{"compound": "bare, unpassivated NiSi(010) (space group No. 62, Pnma setting, b shortest)", "system": "F atom (bonded to Si of the surface) of reacted BF3 (split into BF2 (on Si) and F (on Si)), adsorbed at a surface density of 0.89 × 10¹⁴ per cm²", "method": "r2SCAN ΔSCF on r2SCAN+rVV10 geometries", "remark": "not checked against measurements; the thin slab distorts; the surface is metastable, as it has a lower form; other products may be lower", "core-level F 1s binding-energy shift (relative to F bonded to B in gaseous BF3, after adding the adsorbate-free surface's work function) [eV]": -5.06, "initial-state part of the F 1s shift (relative to F bonded to B in gaseous BF3, after adding the adsorbate-free surface's work function) [eV]": -1.22, "final-state (screening) part of the F 1s shift (relative to F bonded to B in gaseous BF3, after adding the adsorbate-free surface's work function) [eV]": -3.84}
{"compound": "reaction Ti(C6H6)2* → Ti(cyclo[CCHCHCHCHCH])(C6H6)* + H* on Al-terminated γ-TiAl(110)", "method": "optB88-vdW//rev-vdW-DF2", "remark": "the same calculation in rev-vdW-DF2 missed its lab check; the barrier may be too low, as DFT didn't follow the whole path", "activation barrier from the adsorbed reactant [eV]": 0.73, "energy of the transition state relative to the gas-phase reactant [eV]": -0.10}
{"compound": "transition state of the gas-phase reaction Hf(N(CH3)2)3Cp + HOSiH2OSiH2OH → Hf(OSiH2OSiH2OH)(N(CH3)2)2Cp + HN(CH3)2", "system": "singlet path; second reactant: a molecular model of a pair of neighbouring silanols; surface modeled: silica", "method": "ωB97X-D3(BJ)", "magnitude of the imaginary frequency [cm-1]": 48, "total Hirshfeld charge on the first reactant's atoms [e]": 0.22}
{"compound": "4H-SiC", "space_group": "No. 186", "system": "nitrogen-nitrogen pair (N(i)–N(C)), 4H polytype, charge 0, Cs symmetry, local vibrational mode: the 5th highest of 5, mostly of atoms other than the defect's N and N, in a phonon gap", "method": "DFT-r2SCAN", "share of the mode's kinetic energy (on a Si 1.71 Å from the defect's N, the highest in share of 3 such)": 0.09, "share of the mode's kinetic energy (on a Si 1.71 Å from the defect's N, the 2nd highest in share of 3 such)": 0.09, "share of the mode's kinetic energy (on a Si 1.71 Å from the defect's N, the 3rd highest in share of 3 such)": 0.07, "share of the mode's kinetic energy (on a Si 1.69 Å from the defect's N)": 0.04}
{"compound": "bare W(110) surface", "system": "tricarbonyl(trimethylenemethane)ruthenium adsorbed on a full inhibitor layer of (dimethylamino)trimethylsilane (bound by SiMe3(NMe2) → SiC5H14N* + ½ H2; 2.0 per nm²), in-plane cell area 1.48 nm²", "method": "optB88-vdW//r2SCAN+rVV10", "remark": "not checked against measurements; it binds more strongly between the inhibitors", "molecular adsorption energy (negative if bound) [eV]": -0.52}
{"compound": "chlorinated m-HfO2(-111) with 9.2 Cl/nm²", "system": "top Hf atom (originally bonded to 4 O and 3 Cl) carrying 1 NH3, 1.31 nm² slab cell", "method": "r2SCAN+rVV10", "remark": "includes the strain of a crowded layer", "Bader charge of the Hf atom [e]": 2.50, "total Bader charge of the ligands [e]": 0.11, "outward displacement of the Hf atom [Å]": 3.70, "length of the Hf atom's shortest bond to the surface [Å]": 2.46, "number of the Hf atom's remaining bonds to the surface": 3}
{"compound": "adlayer of cymene on Ru(10-11)", "system": "1.59 nm² cell, cymene: p-cymene", "method": "RPBE//rev-vdW-DF2", "remark": "not checked against measurements; at best metastable in rev-vdW-DF2; a forced packing, past saturation", "mean adsorption energy per adsorbate (negative if bound) (3.2 per nm²) [eV]": 2.75, "mean adsorption energy per adsorbate (negative if bound) (3.8 per nm²) [eV]": 4.02}
{"compound": "initially bare α-quartz SiO2(0001), closed by siloxane bridges, after adsorbing 4.9 HF per nm²", "system": "1.44 nm² cell", "method": "r2SCAN+rVV10", "remark": "a rebuilt layer, which a real surface needn't reach", "mean Bader charge (added F bonded to 1 Si) [e]": -0.86, "mean F-Si bond length (added F bonded to 1 Si) [Å]": 1.577}
{"compound": "Si(CH3)3(N(C(CH3)(NCH(CH3)2))(CH(CH3)2)) adsorbed on Co(0001)", "method": "rev-vdW-DF2", "remark": "this method missed its lab check", "adsorption energy (negative if bound) [eV]": -0.95, "formation energy (against CH4(g), NH3(g), SiH4(g) and H2(g)) [eV]": 6.31}
{"compound": "vapor-phase conversion of RhCl(PF3)2 into RhHClI(PF3)2 via HI oxidative addition", "method": "r2SCAN-D4 on a saddle from the learned potential OrbMol-v2", "remark": "not checked against measurements; DFT didn't confirm this saddle", "transition-state electronic energy relative to the separated reactants (singlet path, step 2 of 2) [kJ/mol]": -91.7}
{"compound": "bare TiN(100)", "system": "reaction [CH3O]* + Hf(NMe2)4 → NMe2* + [CH3O]Hf(NMe2)3 (Hf(NMe2)4 = tetrakis(dimethylamido)hafnium) at a full inhibitor layer of trimethoxy(propyl)silane (bound by Si(nPr)(OMe)3 → SiC5H13O2* + CH3O*; 1.7 per nm²), 1.78 nm² cell", "method": "r2SCAN+rVV10", "remark": "an unconfirmed saddle", "reacting Hf-O distance at the transition state [Å]": 2.06, "reacting N-Ti distance at the transition state [Å]": 2.11, "reacting Hf-N distance at the transition state [Å]": 3.09}
{"compound": "adlayer of acac on the Co/Si-terminated CoSi2(110) surface", "system": "1.21 nm² cell, acac: acetylacetonate", "method": "optB88-vdW//rev-vdW-DF2", "remark": "not checked against measurements", "mean formation energy per adsorbate (0.8 per nm², against CH4(g), H2O(g) and H2(g)) [eV]": 3.37, "mean formation energy per adsorbate (1.6 per nm², against CH4(g), H2O(g) and H2(g)) [eV]": 3.39, "mean formation energy per adsorbate (2.5 per nm², against CH4(g), H2O(g) and H2(g)) [eV]": 3.82, "mean formation energy per adsorbate (3.3 per nm², against CH4(g), H2O(g) and H2(g)) [eV]": 4.10, "mean formation energy per adsorbate (4.9 per nm², against CH4(g), H2O(g) and H2(g)) [eV]": 4.67}
{"compound": "a-GaZnO (Ga:Zn = 2:1)", "system": "O atom (bonded to 3 Ga; 2.77 Å from the defect) at an O vacancy holding one H (charge -1; as H on metal; the missing O was bonded to 2 Ga and 1 Zn; nearest metals Ga at 1.3 Å, Ga at 2.0 Å, Zn at 2.1 Å, Ga at 3.1 Å and Ga at 3.3 Å)", "method": "DFT-r2SCAN", "remark": "such values missed their lab check; a learned potential made the glass; metals trap two of the electrons, and in HSE06 such forms are almost never as stable as charge +1", "quadrupole coupling C_Q of ¹⁷O [MHz]": 6.28, "field-gradient asymmetry η": 0.27}
{"compound": "gas-phase reaction Ti(C5Me5)(OMe)3 + H2O → Ti(OH)(OMe)3 + C5Me5H", "method": "r2SCAN-D4//PBE0-D3(BJ)", "remark": "not checked against measurements; the barrier from the reactants' complex may be much higher", "activation enthalpy at 298 K (one step, from separated reactants) [kJ/mol]": 85.4}
{"compound": "simulation model 2 of a non-crystalline SiO2 layer over non-crystalline InGaZnO4", "system": "O atom (bonded to 2 Si at 1.67 to 1.72 Å and 1 In at 2.28 Å; 4.9 Å from the defect's centre; 1.8 Å into the amorphous SiO2 from the interface) at an O vacancy (charge +2; 0.4 Å into the amorphous SiO2 from the interface) in a stack", "method": "HSE06 ΔSCF", "remark": "atoms' shifts narrowly missed their lab check; one small model of the interface; includes a wider rearrangement of the stack", "core-level O 1s binding-energy shift (relative to the same atom without the defect) [eV]": 1.52}
{"compound": "Al in place of Hf paired with a vacancy of O at the 180° domain wall on (010) in polar orthorhombic (Pca21) HfO2", "system": "with the tetragonal pattern reversed and the polar layers in register, which is locally Pbca, charge +1, defect at (0, 0, 0) and (-0.25, -0.25, -0.25) of the non-polar parent's cell, 3-fold O site, one defect per 53 Å² of wall, wall moving with oxygen crossing the cation plane", "method": "LDA on r2SCAN+rVV10 geometries", "remark": "not checked against measurements; the defect partly reverses its neighbours; the defect changes its form as the wall passes; a layer can be half reversed, so the wall's places are only nominal; uncorrected for its images' field, which can attract the wall", "barrier for the wall to step through the defect (easier direction) [eV]": 0.795, "barrier for the wall to step through the defect (harder direction) [eV]": 0.898, "highest overall climb for the wall to pass the defect (easier direction) [eV]": 1.098, "highest overall climb for the wall to pass the defect (harder direction) [eV]": 1.258}